Calculated properties

1. wurtzite-type AlN with zinc substituted on 16.7% and titanium on 16.7% of the cation sites, (0001) film, ε_xx = ε_yy = -3%, single SQS cell (Al32Zn8Ti8N48): PBEsol (remark: not checked against measurements) longitudinal sound velocity v_33^D 9.57 km/s
2. wurtzite ZnO (P63mc), N on O's site next to a vacancy of Zn, charge 0, spin 1/2, about C1 symmetry, nucleus: Zn with 3 O at 1.96 to 2.02 Å and 1 N at 1.99 Å, 1.99 Å from the atom with the most spin: r2SCAN on HSE06 geometries (remark: this charge is never the stable one; the isotropic part lacks core polarization) ⁶⁷Zn Fermi contact parameter a -14.7 MHz, ⁶⁷Zn anisotropic hyperfine constant b (A∥ = a + 2b) 2.16 MHz
3. Al2O3/In0.5Ga0.5As(001) stack (cation-terminated substrate), O atom (bonded to 3 Al at 1.76 to 1.95 Å; 2.6 Å from the defect's centre; 5.6 Å into the amorphous Al2O3 from the interface) at an O vacancy (charge 0; 4.5 Å into the amorphous Al2O3 from the interface) in a stack: r2SCAN ΔSCF on HSE06 geometries (remark: atoms' shifts narrowly missed their lab check; one small model of the interface; the alloy is an ordered stand-in) change in the same atom's O 1s binding energy on introducing the defect -0.20 eV
4. gas-phase reaction Ta(NMe2)5 + HF → TaF(NMe2)4 + HNMe2: PBE0-D3(BJ) (remark: not checked against measurements; the reactants first form a complex; the barrier from the reactants' complex may be much higher) ΔH‡ (298 K), one step, relative to separated reactants -42.3 kJ/mol, entropy of activation at 298 K and 1 bar (elementary step, from separated reactants) -142 J/(mol K)
5. Si-I, iron at an interstitial site (Fe_{i}), charge q = 0, 2S = 2, n_def = 1×10²⁰ cm⁻³, T = 300 K, BTE-RTA: r2SCAN + T-matrix and Boltzmann transport (remark: this method missed its lab check; leaves out scattering by the defect's spin or reorientation) phonon frequency at 50% cumulative lattice thermal conductivity 1.7 THz, MFP at the 50% point of the phonon thermal conductivity accumulation function 1300 nm
6. Mo(110) with 5.4 Cl per nm² on its terrace, etch step *MoO2 + *Cl → MoO2Cl(g) (the Mo is an adatom, and takes Cl from the terrace), 1.12 nm² cell: rev-vdW-DF2//r2SCAN+rVV10 (remark: not checked against measurements; a lower path may exist) activation barrier relative to the initial state 0.15 eV
7. amorphous InGaZnO_x (In/Ga/Zn molar ratio 3/2/1), Ga atom (bonded to 4 O and 1 H; to 5 O without the defect; 1.70 Å from the defect) at an O vacancy holding one H (charge -1; as H on metal; the missing O was bonded to 2 In and 2 Ga; nearest metals Ga at 2.0 Å, In at 2.1 Å, In at 2.2 Å, Ga at 2.2 Å and In at 3.5 Å): r2SCAN (remark: not checked against measurements; a learned potential made the glass; metals trap two of the electrons, and in HSE06 such forms are almost never as stable as charge +1; without the cell's charged background, about 0.2 eV higher per unit of positive charge; with the core hole its sign may differ) initial-state contribution to the Ga 1s binding energy shift from the average over Ga atoms in the defect-free film 0.12 eV, Ga 1s binding energy shift in the initial-state approximation, relative to the same atom without the defect 0.21 eV
8. a-Al2O3 with an OH site density of 7.2 sites/nm², MoO2Cl2 adsorbed on a full inhibitor layer of iodoethane (bound by EtI + H* → C2H5* + HI; 4.5 per nm²), less one molecule per cell,, 1.11 nm² surface unit cell: transition-state theory on HSE06-D3(BJ)//r2SCAN+rVV10 (remark: not checked against measurements; one patch of a glass that a learned potential made; the slab has a lower form; with estimated vibrations) activation energy for molecular desorption from the Arrhenius equation at 400 °C 1.20 eV, log10 of the molecular desorption rate constant in s⁻¹ at 250 °C 6.2, log10 of the molecular desorption rate constant in s⁻¹ at 400 °C 8.8, log10 of the molecular desorption rate constant in s⁻¹ at 550 °C 10.5